{"compound": "adsorbed GaCl₃ on TMS-capped α-cristobalite SiO₂(101), 2.4 O-TMS/nm² and 2.4 OH/nm²", "system": "coverage 0.61 per nm², intact", "method": "r²SCAN+rVV10", "remark": "distant slab atoms move, so it may depend on the cell's size; one of several forms of this termination", "E_def,surf [eV]": 0.46, "adsorbate strain energy (distortion/interaction analysis) [eV]": 0.30, "adsorbate-surface interaction energy E_int at the adsorbed geometry [eV]": -1.96, "nonlocal correlation contribution to the adsorption energy (dispersion) [eV]": -0.54, "ΔZPE of adsorption [eV]": 0.03, "largest harmonic wavenumber of the adsorbed species [cm-1]": 429}
{"compound": "TiCl₄ adsorption on fluorinated monoclinic HfO₂(001), bridging F coverage 7.6 nm⁻²", "system": "coverage 0.95 per nm², intact", "method": "r²SCAN+rVV10", "remark": "one of several forms of this termination; the surface is metastable, as it has a lower form", "E_def,surf [eV]": 0.95, "adsorbate strain energy (distortion/interaction analysis) [eV]": 1.57, "adsorbate-surface interaction energy E_int at the adsorbed geometry [eV]": -4.61, "nonlocal correlation contribution to the adsorption energy (dispersion) [eV]": -0.55, "ΔZPE of adsorption [eV]": 0.03, "largest harmonic wavenumber of the adsorbed species [cm-1]": 488}
{"compound": "RuCpEt(CO)2 adsorbed on amorphous Al2O3 with 7.2 OH per nm²", "system": "coverage 0.90 per nm², intact", "method": "r²SCAN+rVV10", "remark": "one small patch, and a learned potential made the glass; the surface is metastable, as it has a lower form", "E_def,surf [eV]": 0.26, "adsorbate strain energy (distortion/interaction analysis) [eV]": 0.09, "adsorbate-surface interaction energy E_int at the adsorbed geometry [eV]": -1.34, "nonlocal correlation contribution to the adsorption energy (dispersion) [eV]": -0.55}
{"compound": "adsorbed N₂H₄ on Si(111):H with every surface Si site bearing one H", "system": "coverage 0.87 per nm², intact", "method": "r²SCAN+rVV10", "E_def,surf [eV]": 0.04, "adsorbate strain energy (distortion/interaction analysis) [eV]": 0.00, "adsorbate-surface interaction energy E_int at the adsorbed geometry [eV]": -0.28, "nonlocal correlation contribution to the adsorption energy (dispersion) [eV]": -0.14, "ΔZPE of adsorption [eV]": 0.03, "largest harmonic wavenumber of the adsorbed species [cm-1]": 3538}